{"compound": "Ga4 Hg1 Sb4 Te1 (112̄0) surface", "space_group": "R3m, #160", "method": "r2SCAN+rVV10", "electron affinity Eea calculated with a semilocal XC functional [eV]": 4.45, "ionisation potential from a semi-local functional [eV]": 4.67}
{"compound": "LuMn6Sn6", "space_group": "P6/mmm", "method": "r2SCAN meta-GGA", "total magnetic moment per atom [μ_B/atom]": 0.00}
{"compound": "Li10 Mg4 O9", "space_group": "P4₂/nmc, #137", "method": "r2SCAN meta-GGA", "V/N [Å3/atom]": 9.5}
{"compound": "ErCuPb", "space_group": "P63mc", "system": "(10-12) surface", "method": "r2SCAN meta-GGA", "surface energy σ [J m⁻²]": 1.15}
{"compound": "Cs3 Hg4 (1 0 1) surface", "space_group": "C2/m, #12", "method": "r2SCAN+rVV10", "surface energy σ [J m⁻²]": 0.28}
{"compound": "As1 In1 Se1 Zn1 (1 0 2) surface", "space_group": "I2₁2₁2₁, #24", "method": "r2SCAN meta-GGA", "surface energy σ [J m⁻²]": 0.51}
{"compound": "O36 Pt17 Y1", "space_group": "P3̄m1, #164", "method": "optB86b-vdW", "E_form [eV atom⁻¹]": -0.70}
{"compound": "Sc5Hf3N8", "space_group": "R-3m", "system": "(01-12) surface", "method": "r2SCAN meta-GGA", "r2SCAN-calculated energy of nondissociative adsorption of H₂ [eV]": -0.11}